{"formula": "Σ3 (112)[1-10] symmetric tilt grain-boundary diffusion of the substitutional Ge–vacancy pair, vacancy on Al sites, in CsCl-type IrAl", "xc": "RPBE", "remark": "not checked against measurements", "ΔE_seg (reference: same defect in bulk IrAl, negative = segregation favored) [eV]": -0.26}
{"formula": "substitutional fluorine impurity (F_O) in amorphous In-Ga-Zn-O of composition In:Ga:Zn = 5:1:6", "case": "at an O site originally bonded to Ga at 1.87 Å, Zn at 2.02 Å, Zn at 2.10 Å, Zn at 2.14 Å", "xc": "DD-PBE0", "remark": "a learned potential made the glass; not checked against measurements; one site in one model; one of its charges may have a lower form; may include the glass's own relaxation; includes a lasting rearrangement of the glass", "transition level ε(+1/-1) measured down from the CBM [eV]": -0.52}